Simulation summary

| compound | space group | measured | theory | remark | formation energy from the elements [eV atom⁻¹] |
|---|---|---|---|---|---|
| rhombohedral tungsten vanadium carbide WV<sub>2</sub>C<sub>2</sub> | R-3m | - | PBEsol | - | -0.31 |
| trigonal Na<sub>2</sub>SnF<sub>6</sub> (sodium hexafluorostannate(IV)) | P-31m | - | AM05 | doubtful: it includes the strain energy of another functional's geometry | -2.66 |
| CaInSiH | P3m1 | - | HSE06 | - | -0.25 |
| tetragonal tungsten boride W<sub>3</sub>B<sub>2</sub> | P4/mbm | - | MS1 | - | -0.19 |
| monoclinic CoLiNaO<sub>4</sub>Sn | P2/m | - | SOGGA | doubtful: it includes the strain energy of another functional's geometry | -1.47 |
| orthorhombic Sc-Pd-Cu-Ni compound ScPdCu<sub>2</sub>Ni<sub>2</sub> | Imm2 | - | SCAN+rVV10 | - | -0.38 |
| Ba2SrCa7Zn2 | I4mm | - | PET-OMat-S (machine-learned potential) | - | -0.05 |
| orthorhombic zirconium tantalum molybdenum boride ZrTa<sub>2</sub>MoB<sub>4</sub> | Pmm2 | - | TPSS | - | -0.76 |
| Fr2NaScBr2Cl4 | I4/mmm | - | AM05 | - | -1.92 |
| hexagonal CHfNbSb | P6<sub>3</sub>mc | - | PET-OMat-S (machine-learned potential) | - | -0.60 |
| cubic lithium niobium osmium silicide LiNbOsSi | F-43m | - | MACE-MPA-0+D3(BJ) (machine-learned potential) | - | -0.48 |
| monoclinic scandium thallium indium selenide Sc<sub>3</sub>Tl<sub>2</sub>InSe<sub>6</sub> | C2/m | - | r²SCAN+rVV10 | - | -1.43 |
| ZrSiO4 | I-4m2 | ZrSiO4 (zircon, I41/amd): formation enthalpy -2034.2 kJ/mol, or -3.5138 eV/atom (298 K) | rSCAN | doubtful: it includes the strain energy of another functional's geometry | -3.08 |
| tetragonal lutetium rhodium platinum boride LuRh<sub>2</sub>PtB | P4/mmm | - | rev-vdW-DF2 | - | -0.83 |
| rhombohedral O<sub>6</sub>Sc<sub>2</sub>SiZn | R3 | - | HSE06 | - | -2.98 |
| tetragonal cadmium tin sulfide Cd<sub>3</sub>SnS<sub>4</sub> | P4/mmm | - | vdW-DF3-opt1 | - | -0.61 |
| monoclinic Ge<sub>6</sub>SSe<sub>2</sub>Te<sub>3</sub> | C2 | - | optB86b-vdW | doubtful: it includes the strain energy of another functional's geometry | -0.17 |
| monoclinic Pb<sub>3</sub>Se<sub>2</sub>Te | P2<sub>1</sub>/m | - | PBEsol | - | -0.48 |
| orthorhombic calcium scandium oxide Ca<sub>2</sub>ScO<sub>3</sub> | Immm | - | optB86b-vdW | - | -3.17 |
| trigonal barium lanthanum tin germanide BaLaSn<sub>2</sub>Ge<sub>2</sub> | P-3m1 | - | PBEsol | - | -0.62 |
| tetragonal ordered WNi<sub>3</sub>Mg<sub>1.5</sub>Zn<sub>0.5</sub> | I4mm | - | r²SCAN | - | -0.05 |
| rhombohedral manganese hafnium bromide MnHfBr<sub>6</sub> | R-3 | - | r²SCAN | - | -1.55 |
| MgAgInGa | Cm | - | MACE-MPA-0 (machine-learned potential) | - | -0.07 |
| orthorhombic Cu<sub>2</sub>Se<sub>3</sub>Si | Cmc2<sub>1</sub> | - | r²SCAN | - | -0.35 |
| tetragonal V-Pd-Ni compound VPd<sub>2</sub>Ni | P4/mmm | - | PBEsol | - | -0.13 |
| Au2HgGeS2Se2 | C2 | - | r²SCAN | - | -0.20 |
| rhombohedral ordered IrAsTe<sub>0.25</sub>Se<sub>0.75</sub> | R3 | - | PBEsol | - | -0.51 |
| Pt2RhSc | P4/mmm | - | SevenNet-0 (machine-learned potential) | - | -0.90 |
| rhombohedral CSY<sub>2</sub> | R3m | - | PBEsol | - | -1.30 |
| orthorhombic GeHfO<sub>8</sub>Sn<sub>2</sub> | Imm2 | - | BEEF-vdW | - | -2.09 |
| rhombohedral potassium iridium sulfide KIrS<sub>2</sub> | R-3m | - | RPA@r²SCAN | - | -0.91 |
| orthorhombic indium bismuth oxide InBiO<sub>4</sub> | Cmcm | - | MACE-MPA-0 (machine-learned potential) | - | -1.10 |